Computed values

Q: What does LAK on r²SCAN geometries give for an O atom (bonded to 2 In, 1 Ga and 1 Zn; 3.22 Å from the defect) at an O vacancy holding two H (charge +2; as one H on metal and a hydroxyl; the missing O was bonded to 4 In; nearest metals In at 2.1 Å, In at 2.3 Å, In at 2.3 Å, In at 2.6 Å and Ga at 3.5 Å) in a-InGaZnO (In:Ga:Zn = 3:1:2) (remark: such values missed their lab check; a learned potential made the glass)?
A: The ¹⁷O QCC (C_Q) is -2.64 MHz.

Q: What does LAK on r²SCAN geometries give for an O atom (bonded to 1 In, 1 Ga and 1 Zn; 2.91 Å from the defect) at an O vacancy with one H 3.1 Å away (charge -1; as H on metal; the missing O was bonded to 1 Ga and 2 Zn; the metals nearest to the vacant site are Zn at 1.6 Å, Ga at 1.6 Å, Zn at 2.2 Å, Zn at 2.6 Å and In at 3.3 Å) in a-InGaZnO (In:Ga:Zn = 2:1:1) (remark: such values missed their lab check; a learned potential made the glass; the structure isn't a minimum in HSE06; it may ionize in a larger cell; metals trap two of the electrons, and in HSE06 such forms are almost never as stable as charge +1)?
A: The ¹⁷O QCC (C_Q) is 4.08 MHz.

Q: What does HSE06 on r²SCAN geometries give for an O atom (bonded to 4 In; 3.85 Å from the defect) at an O vacancy holding one H (charge -1; as H on metal; the missing O was bonded to 2 In and 2 Zn; nearest metals Zn at 1.8 Å, In at 1.9 Å, In at 1.9 Å, Zn at 2.5 Å and Zn at 3.1 Å) in a-InGaZnO (In:Ga:Zn = 5:1:6) (remark: such values missed their lab check; a learned potential made the glass; the structure isn't a minimum in HSE06; metals trap two of the electrons, and in HSE06 such forms are almost never as stable as charge +1)?
A: The ¹⁷O QCC (C_Q) is -1.94 MHz.

Q: What does r2SCAN give for an O atom (neighbours Ga at 1.82 Å (which has 4 O), Ga at 2.00 Å (4 O), In at 2.16 Å (6 O), In at 2.31 Å (6 O); 2.33 Å from the defect) at an O vacancy holding one H (charge +1; as H on metal; the missing O was bonded to 1 In and 2 Ga; nearest metals Ga at 1.9 Å, In at 2.2 Å, Ga at 2.4 Å, Ga at 2.9 Å and Ga at 3.5 Å) in amorphous indium gallium oxide with an atomic In:Ga ratio of 1:1 (remark: such values missed their lab check; a learned potential made the glass)?
A: The ¹⁷O QCC (C_Q) is -3.44 MHz and the electric-field-gradient (EFG) asymmetry η is 0.16.

Task: estimate the r2SCAN result for an O atom (bonded to 1 In, 1 Ga and 2 Zn; 3.66 Å from the defect) at an O vacancy holding one H (charge +1; as H on metal; the missing O was bonded to 1 Ga and 3 Zn; nearest metals Zn at 1.9 Å, Zn at 1.9 Å, Ga at 2.4 Å, Zn at 3.0 Å and Ga at 3.4 Å) in a-InGaZnO (In:Ga:Zn = 1:3:2) (remark: such values missed their lab check; a learned potential made the glass).
Answer: ¹⁷O QCC (C_Q) 1.45 MHz and electric-field-gradient (EFG) asymmetry η 0.46

Q: What does r2SCAN give for an O atom (bonded to 2 Ga and 1 Zn; 3.33 Å from the defect) at an O vacancy (charge +2; the missing O was bonded to 2 Ga and 1 Zn; nearest metals Zn at 2.2 Å, Ga at 2.4 Å, Ga at 2.9 Å, Zn at 3.3 Å and Ga at 3.3 Å) in amorphous gallium zinc oxide with an atomic Ga:Zn ratio of 5:1 (remark: such values missed their lab check; a learned potential made the glass; includes a lasting rearrangement of the glass)?
A: The ¹⁷O QCC (C_Q) is 5.09 MHz and the electric-field-gradient (EFG) asymmetry η is 0.10.

Q: What does r2SCAN give for an O atom (bonded to 2 In and 2 Zn at 1.88 to 2.48 Å) in a-InGaZnO (In:Ga:Zn = 3:2:1) (pristine, quenched model 5) (remark: such values missed their lab check; a learned potential made the glass; the sign means little, as η is near 1)?
A: The ¹⁷O QCC (C_Q) is -1.49 MHz and the electric-field-gradient (EFG) asymmetry η is 0.97.

Q: What does LAK on r²SCAN geometries give for an O atom (bonded to 3 In and 1 Zn; 3.81 Å from the defect) at an O vacancy (charge 0; the missing O was bonded to 1 Ga and 3 Zn; nearest metals Zn at 1.5 Å, Ga at 1.6 Å, Zn at 2.0 Å, Zn at 2.7 Å and Zn at 3.5 Å) in a-InGaZnO (In:Ga:Zn = 1:3:6) (remark: such values missed their lab check; a learned potential made the glass)?
A: The ¹⁷O QCC (C_Q) is 4.57 MHz.